Task: estimate the DFT-r2SCAN result for wurtzite Al₀.₇₅Sc₀.₂₅N containing 16.7 at.% gallium relative to total cations ((0001) film, ε_xx = ε_yy = +3%, single SQS cell (Al₂₈Sc₁₂Ga₈N₄₈), single ferroelectric domain) (remark: not checked against measurements).
Answer: 33 component of the piezoelectric stress tensor e 2.80 C/m2, 31 component of the piezoelectric stress tensor e -0.51 C/m2, 15 component of the piezoelectric stress tensor e -0.08 C/m2 and piezoelectric modulus e31,f of a laterally clamped film -2.17 C/m2

Q: What does DFT-HSE06 give for a Zn–Cu defect pair (Zn(Si)–Cuᵢ) in diamond cubic Si (Fd3̄m) (charge 0, spin 1/2, about Cs symmetry, nucleus: Si with 4 Si at 2.35 to 2.36 Å, 3.86 Å from the atom with the most spin, mean of 2 alike)?
A: The spin density integrated over the atom's Voronoi cell is 0.025 electrons, the integrated s spin density inside the atomic PAW sphere is 0.001 electrons and the atomic p spin population ρ_p (PAW sphere) is 0.011 electrons.